[HSE12] HfZrSnS6 (space group No. 146), isolated sheet, 2-layer stack: ionization energy = 7.49 eV
[r2SCAN meta-GGA] Cd2SeTe (space group No. 122), (110) facet, slab thickness = 6.7 Å: EA = 3.84 eV
[DFT (PBEsol)] Sr2Pb (space group Pnma), (001) surface, 15.1 Å film (remark: doubtful): work function = 2.58 eV
[r2SCAN+SOC] RuCuAl2 (space group No. 225), (110) facet, slab thickness = 10.5 Å: density of electronic states g(E) within roughly 0.2 eV on either side of the Fermi level = 0.400 states/eV per atom
[PET-OMat-S (machine-learned potential)] La6IrSn2 (space group No. 189): formation energy per atom = -0.63 eV atom⁻¹
[DFT (PBEsol)] Sr4Mg5La (space group No. 123), (110) facet, slab thickness = 11.5 Å: work function = 2.87 eV
[HISS] Li2Nb2Se3S (space group No. 156), (11-20) facet, slab thickness = 6.9 Å: calculated direct band gap = 0.330 eV
[v2-sregTM] Zr2N (space group P-3m1), (10-10) surface, 8.5 Å film: density of electronic states g(E) within roughly 0.2 eV on either side of the Fermi level = 1.239 states/eV per atom
[HSE06 hybrid DFT] La2Ni2Ga (space group C2/c), (010) surface, 11.0 Å film: work function = 2.96 eV
[DFT (PBEsol)] La2PTe (space group R3m), (11-20) surface, 17.0 Å film: work function = 2.84 eV
[DFT (PBEsol)] Au2Ag2GaSn7 (space group No. 1), mid pair: length of lattice vector a = 9.179 Å, unit cell dimension b = 9.300 Å, c = 9.299 Å, minimum Ga–Ga separation = 4.557 Å
[DFT (PBEsol)] Ta4RhCo (space group No. 124), copper atom occupying a cobalt lattice site, on 1 of 4 sublattice sites: density of electronic states g(E) within roughly 0.4 eV on either side of the Fermi level = 0.852 states/eV per atom
[B3LYP] Cd4HgS3Te2 (space group No. 8), neutral mercury on the tellurium site (next to 2 Cd and 2 Hg), periodic cell with 30 atoms: calculated maximum gap around the Fermi energy = 1.546 eV, calculated energy separation between the highest filled and lowest empty states = 1.546 eV
[HSE06 hybrid DFT] Y2Sc3AlN6 (space group No. 5), zirconium atom occupying a scandium lattice site (site 2 of 3), on 1 of 12 sublattice sites (remark: doubtful: it includes the strain energy of another functional's geometry): energy of substitution = 0.13 eV
[HSE06+D3(BJ)] aluminum monoselenide (space group No. 166): calculated band gap = 1.61 eV
[HISS] Pt2Ag3 (space group I4/mmm), (101) surface, 8.3 Å film: work function = 4.62 eV
[PET-MAD-S 1.6 (machine-learned potential)] NbVMo3 (space group No. 63) (remark: without LO-TO splitting): highest optical phonon frequency at Γ = 263 cm⁻¹
[DFT (PBEsol)] Ti3VC2P2 (space group P3m1): cell volume per atom = 11.8 Å3/atom
[rVV10] MnTa2F12 (space group No. 2), isolated sheet, 2-layer stack: maximum local spin moment = 4.361 μB
[HSE06 hybrid DFT] high-pressure clinoenstatite (magnesium metasilicate), gallium atom occupying a magnesium lattice site (site 1 of 2), on 1 of 12 sublattice sites: energy of substitution = 5.13 eV
[TM] CaYSeS (space group R3m), (11-20) surface, 5.9 Å film: density of electronic states g(E) within roughly 0.2 eV on either side of the Fermi level = 0.557 states/eV per atom
[DFT (PBEsol)] Sr2AuIn3 (space group No. 8): lowest zone-center optical phonon frequency (negative if imaginary) = 57.34 cm⁻¹
[r2SCAN+rVV10] Zr2TaSiC4 (space group No. 156): density of electronic states g(E) within roughly 0.2 eV on either side of the Fermi level = 0.378 states/eV per atom
[DFT-LDA] Ta2Se3 (space group No. 11), (110) facet, slab thickness = 8.9 Å: EA = 3.82 eV